Simulation summary

DFT-HSE06 predicts that PbMgTe2O6 (space group #148) has a theoretical band gap of 2.82 eV. DFT-PBE gives B4O5S (space group Cc) a volumetric mass density of 1.21 g/cc, a ΔE vs. competing phases of -10 meV atom⁻¹ and a cohesive energy of the solid of 6.42 eV per atom.